Simulation summary

Task: estimate the PET-OMat-S (machine-learned potential) result for the neutral point defect Al_In in InAlSb2 (indium aluminum antimonide) (P3m1) (36-atom cell, from the pure elements).
Answer: defect formation energy -0.11 eV

Q: What does GGA-PBEsol give for TiW (P21/m)?
A: The cell parameter a is 2.746 Å, the lattice parameter b is 4.463 Å, the lattice parameter c is 5.228 Å, the mass density is 12.22 g/cc, the mean nearest-neighbour (NN) spacing is 2.695 Å and the angle between the a and c axes of the conventional cell is 100.7 °.

Task: estimate the DFT-LDA result for a nanosheet of C (carbon) (Fmmm) (2 layers) (remark: doubtful: it includes the strain energy of another functional's geometry).
Answer: energy of cleavage 0.14 J/m²

Q: What does PET-OMat-S (machine-learned potential) give for Sc2GaAl3N6 (scandium gallium aluminum nitride) (C2/m)?
A: The mean atomic volume is 9.7 Å³/atom.

Q: What does r²SCAN give for Cu substituting for Cd in MgCdZnO3 (P21/m) (1 in 4)?
A: The calculated maximum gap around the Fermi energy is 1.034 eV and the calculated HOMO-LUMO gap is 1.034 eV.

Task: estimate the GGA-PBEsol result for a (100) slab of Co2NiSi6 (cobalt nickel silicide) (Immm) (7.5 Å film).
Answer: mean nearest-neighbour (NN) spacing 2.299 Å, vertical distance between the film's topmost and bottommost nuclei 5.795 Å and minimum distance between any two atoms 2.272 Å

Q: What does HSE give for the (11-20) surface of InAlPAs (R3m) (4.1 Å film)?
A: The ionization energy is 5.97 eV.

Q: What does PBE+D3(BJ) give for a sheet of CuNi2I6 (C2/m) (2 layers) (remark: not the ground state)?
A: The mean nearest-neighbour (NN) spacing is 2.694 Å, the z_max − z_min of the atomic positions is 9.701 Å and the mean interlayer distance is 6.475 Å.

Q: What does PET-OMat-S (machine-learned potential) give for the point defect La_Ba in BaSrTiSnO6 (F-43m) (1 in 4)?
A: The substitutional energy is -1.66 eV.

Q: What does GGA-PBE give for the point defect Fe_Pt in Mg-Pt-Al compound Mg3Pt2Al (Fd-3m) (1 in 8)?
A: The electronic DOS in a window of about ±0.4 eV centered on the Fermi energy is 0.395 states/eV per atom, the spin polarisation of the electronic states near the Fermi level is -5.87 %, the total spin magnetic moment of the cell is 1.735 μB and the largest atomic spin magnetic moment is 2.071 μB.

Task: estimate the DFT-LDA result for the neutral point defect V_S (next to 1 Cd and 3 Mg) in MgCdS2 (magnesium cadmium sulfide) (P3m1) (36-atom cell, from the pure elements).
Answer: defect formation energy 3.69 eV

Q: What does GGA-PBEsol give for a (100) slab of Fe2ZrSi2 (iron zirconium silicide) (I4/mmm) (7.6 Å film) (remark: doubtful)?
A: The E_vac − EF is 4.76 eV.

Task: estimate the r²SCAN+rVV10 result for a nanosheet of GeBiSbTe4 (R3m) (1 layer) (remark: doubtful).
Answer: conduction band minimum below the vacuum level 4.73 eV

Task: estimate the HSE03 result for the neutral point defect V_In in In2Al3As5 (indium aluminum arsenide) (Cm) (30-atom cell) (remark: doubtful).
Answer: total spin magnetic moment of the cell 0.000 μB and largest atomic spin magnetic moment 0.000 μB

Task: estimate the PBE+D3(BJ) result for I substituting for Se (site 1 of 3) in InGa3Se3S (P3m1) (1 in 12).
Answer: substitutional energy 1.06 eV

Task: estimate the GGA-PBEsol result for the point defect Ga_Si in gamma-nickel orthosilicate (1 in 4).
Answer: total spin magnetic moment of the cell 15 μB and largest atomic spin magnetic moment 1.514 μB